HCOOH* → HCO* + OH* on the Ir(111) surface with 1.9 (Cp) nm⁻² preadsorbed (simulation cell of 1.61 nm² in the surface plane) was studied in harmonic transition-state theory on optB88-vdW//rev-vdW-DF2 (remark: the same calculation in rev-vdW-DF2 missed its lab check on clean surfaces' barriers; the layer has a lower arrangement that the search missed; any barrier to entering the layer is left out), where its base-10 logarithm of the reaction probability per incident gas molecule at 300 °C, if not blocked by the layer equals -1.9.
the reaction Ru(C2H5)Cp(CO)2* → Ru(C2H5)(CO)2* + (Cp)* on Ru(10-15) precovered with 4.1 C2H5 per nm² (simulation cell of 1.69 nm² in the surface plane) was studied in harmonic transition-state theory on rev-vdW-DF2 (remark: this method missed its lab check on clean surfaces' barriers; the barrier may be far too high, as the path may not begin at the reactant's lowest pose; the saddle has no imaginary mode on a rigid slab; any barrier to entering the layer is left out; DFT didn't follow the whole path; may be too fast, as any rise to the separated fragments isn't counted), where its base-10 logarithm of the reaction probability per incident gas molecule at 300 °C, if not blocked by the layer equals 0.0.
Within harmonic transition-state theory on r²SCAN+rVV10//rev-vdW-DF2, the reaction Rh(Me-amd)(CO)2* → Rh(CH3NC(CH3)NCH2)(CO)2* + H* on Rh(111) precovered with 10.2 H per nm² (1.57 nm² cell, Me-amd: N,N'-dimethylacetamidinate) (remark: the same calculation in rev-vdW-DF2 missed its lab check on clean surfaces' barriers; the slab's lower magnetic state isn't used; may be too fast, as any rise to the separated fragments isn't counted) is found to have a base-10 logarithm of the reaction probability per incident gas molecule at 300 °C, if not blocked by the layer of 0.0.
CO(ads) → C(ads) + O(ads) on Mo(110) covered with 10.7 F atoms nm⁻² (simulation cell of 1.12 nm² in the surface plane) was studied in harmonic transition-state theory on r²SCAN+rVV10//rev-vdW-DF2 (remark: the same calculation in rev-vdW-DF2 missed its lab check on clean surfaces' barriers; the layer has a lower arrangement that the search missed; any barrier to entering the layer is left out), where its base-10 logarithm of the reaction probability per incident gas molecule at 300 °C, if not blocked by the layer equals 0.0.